{"formula": "CH3CHO adsorbed on the Ir(100) surface", "xc": "detailed balance with unit sticking on rev-vdW-DF2", "remark": "this method missed its lab check on binding energies; some starts fell apart, so it may be short-lived", "log10(k_des/s⁻¹) at 200 °C": 5.7, "log10(k_des/s⁻¹) at 300 °C": 7.8, "log10(k_des/s⁻¹) at 400 °C": 9.2}
{"formula": "CH3CH2CH3 on Al-terminated Ni2Al3(10-11)", "xc": "detailed balance with unit sticking on rev-vdW-DF2", "remark": "this method missed its lab check on binding energies", "log10(k_des/s⁻¹) at 200 °C": 11.9, "log10(k_des/s⁻¹) at 300 °C": 12.3, "log10(k_des/s⁻¹) at 400 °C": 12.6}